Calculated properties

| Formula | System | Functional | Remark | Result |
|---|---|---|---|---|
| reaction Ni(CH2CHCH2)(Cp)* → Ni(cyclo[CCHCHCHCH])(CH2CHCH2)* + H* on Al/Ni-terminated NiAl(110) precovered with 3.2 I per nm² | in-plane cell area 0.94 nm² | harmonic transition-state theory on r²SCAN+rVV10//rev-vdW-DF2 | the same calculation in rev-vdW-DF2 missed its lab check on clean surfaces' barriers; the layer rearranges into a higher form than its reference, and a lower one may exist | log10 k<sub>b</sub> (s⁻¹ per site, unit coverages) at 300 °C 0.6 |
| wurtzite zinc monoxide | Zn self-interstitial adjacent to substitutional S on the O site (Zn<sub>i</sub>–S<sub>O</sub>), charge +2, atom: Zn with 5 O at 2.01 to 2.51 Å, 1 S at 2.40 Å and 6 Zn at 2.46 to 2.69 Å, part of the defect | r²SCAN | - | ground-state q<sub>Bader</sub>(Zn) 1.17 e; defect-induced change in the Bader charge on zinc -0.10 e |
| electron-attachment-induced fragmentation of vapor-phase VI<sub>2</sub> into VI⁻ and neutral I | - | PBE0-D3(BJ)//ωB97X-D3(BJ) | not checked against measurements; a ground state's spin is unsure | thermodynamic energy threshold E<sub>thr</sub> at 0 K 2.21 eV |
| amorphous In-Ga-Zn oxide (In:Ga:Zn = 1:3:6) | O atom (bonded to 1 Ga and 3 Zn; to 1 Ga and 2 Zn without the defect; 2.94 Å from the defect) at interstitial H (charge -1; as a hydroxyl; nearest metals Zn at 2.4 Å, Zn at 2.4 Å, Zn at 2.6 Å, Ga at 2.7 Å and Ga at 2.8 Å) | HSE06 on r²SCAN geometries | such values missed their lab check; a learned potential made the glass; metals trap two of the electrons, and in HSE06 such forms are almost never as stable as charge +1; includes a lasting rearrangement of the glass | ¹⁷O quadrupolar coupling constant C_Q -3.93 MHz |